Calculated properties

| Compound | Symmetry | Theory | Stabilisation energy of non-collinear magnetic order with respect to the lowest-energy collinear order [meV per magnetic atom] | Frozen-geometry noncollinear (NCL) energy gain [meV per magnetic atom] | E(lowest coplanar or collinear) − E(noncoplanar) [meV per magnetic atom] | Energy gain of the lowest magnetic state found (collinear or noncollinear) over the trial's own order [meV per magnetic atom] | net moment per magnetic atom from an unconstrained noncollinear calculation [μB] | μ₀M (noncollinearity allowed) [T] |
|---|---|---|---|---|---|---|---|---|
| Y2MnFeO6 | P2_1/c, No. 14 | r2SCAN+U | 0.0 | 0.0 | 0.0 | 0.0 | 0.00 | 0.00 |